DFT (PBEsol) gives In4ScBAs5N in P3m1 an E_form of -0.05 eV atom⁻¹.
r2SCAN meta-GGA gives L12 Ag3Au in Pm-3m (remark: doubtful: it includes the strain energy of another functional's geometry) an E_form of -0.05 eV atom⁻¹.
PET-OMAD-S (machine-learned potential) predicts that LuInN2 in P4/mmm has an E_form of -0.71 eV atom⁻¹.
PET-MAD-S 1.6 (machine-learned potential) predicts that Sn2Si3GeSb8 in Pm has an E_form of 0.26 eV atom⁻¹.
PET-MAD-S 1.6 (machine-learned potential) gives Ba2ZnN2 in I4/mmm an E_form of -0.66 eV atom⁻¹.
PET-OMAD-S (machine-learned potential) gives SnSiGe2 in P3m1 (P3m1 order with 17% unlike pairs) an E_form of 0.07 eV atom⁻¹.
rVV10 gives GeSb2Se4 in R3m an E_form of -0.25 eV atom⁻¹.
PBE+D4 predicts that SiC in R-3m has an E_form of 0.02 eV atom⁻¹. Measurements on SiC (3C, F-43m) find a formation enthalpy of -66.9 kJ/mol (300 K).
DFT (PBEsol) gives GaBi in Pm-3m an E_form of 0.10 eV atom⁻¹.
r2SCAN meta-GGA gives Au3AsSe3 in R3c an E_form of -0.09 eV atom⁻¹.
DFT (PBE) predicts that TiSe2O6 in P21/c has an E_form of -1.51 eV atom⁻¹.
PET-OMat-S (machine-learned potential) predicts that Sn3Zn3As4 in P-42m has an E_form of 0.11 eV atom⁻¹.
DFT (PBE) predicts that CaAl2ZrSe6 in I-42m has an E_form of -0.86 eV atom⁻¹.
DFT (PBEsol) predicts that Sn5Zn2O7 in C2/m has an E_form of -1.12 eV atom⁻¹.
SevenNet-l3i5 (machine-learned potential) predicts that antifluorite Na2Te has an E_form of -0.95 eV atom⁻¹. In the lab, it shows a formation enthalpy of -349.4 kJ/mol (298 K).
MACE-MPA-0 (machine-learned potential) predicts that HgAl2S4 in Fd-3m has an E_form of -0.81 eV atom⁻¹.
r2SCAN meta-GGA gives LiPd2Tl in I4/mmm (remark: doubtful: it includes the strain energy of another functional's geometry) an E_form of -0.42 eV atom⁻¹.
MACE-MPA-0 (machine-learned potential) predicts that HgPbSTe in R3m (remark: doubtful: it relaxed to a cell whose proportions differ from the given one's by over 8%) has an E_form of -0.25 eV atom⁻¹.
DFT (PBEsol) predicts that Ba2BiTaO6 in P4/mmm has an E_form of -2.45 eV atom⁻¹.
r2SCAN meta-GGA predicts that Cr2Se3 in R-3 (remark: doubtful: it includes the strain energy of another functional's geometry) has an E_form of -0.78 eV atom⁻¹. Experiment gives Cr2Se3 (γ) a formation enthalpy of -246.7 kJ/mol (298 K).
PET-OMat-S (machine-learned potential) predicts that Zr2CTe2 in I4/mmm (remark: doubtful: it includes the strain energy of another functional's geometry) has an E_form of -0.56 eV atom⁻¹.
PBEsol+D3(BJ)-ATM+SOC gives BiTaSe4 in Cmmm (remark: doubtful: it includes the strain energy of another functional's geometry) an E_form of -0.23 eV atom⁻¹.
DFT (PBEsol) predicts that ScPb2TaS6 in Fm-3m has an E_form of -0.82 eV atom⁻¹.
r2SCAN meta-GGA predicts that BiTiO3 in R-3c has an E_form of -2.21 eV atom⁻¹.
DFT-LDA predicts that a two-dimensional (2D) nanosheet of CuGeO2 has an E_form of -0.80 eV atom⁻¹.
SevenNet-l3i5 (machine-learned potential) predicts that Ta2NbN3 in R32 has an E_form of -1.16 eV atom⁻¹.
DFT (PBEsol) predicts that VBGe2 in R3m has an E_form of 0.17 eV atom⁻¹.
DFT (PBEsol) predicts that BaS in P63/mmc (starting prototype: wurtzite) has an E_form of -2.01 eV atom⁻¹. When BaS (Fm-3m) is measured, the formation enthalpy is -111.2 kcal/mol, or -2.411 eV/atom (291 K).
rVV10 gives Ga2NBr in P3m1 an E_form of -0.29 eV atom⁻¹.
PET-OMAD-S (machine-learned potential) predicts that CdHgZn2Se4 in P3m1 (ordered P3m1 structure with 10% unlike-atom pairs) has an E_form of -0.50 eV atom⁻¹.
MACE-MPA-0 (machine-learned potential) gives Zr6CO in P312 an E_form of -0.92 eV atom⁻¹.
PW91 predicts that IrCu3 in Cmmm (remark: doubtful: it includes the strain energy of another functional's geometry) has an E_form of 0.08 eV atom⁻¹.